First-principles data

Within r2SCAN+rVV10, initially bare Cu(110), after adsorbing 5.6 I per nm² (0.72 nm² cell) (remark: from a provisional projection) is found to have a mean ICOHP of the intact Cu–Cu back bonds before modification, for surface Cu bonded to 2 I of the added atoms of -0.93 eV and a mean ICOHP per intact Cu–Cu back bond in the modified surface, surface Cu carrying 2 added I of -0.85 eV.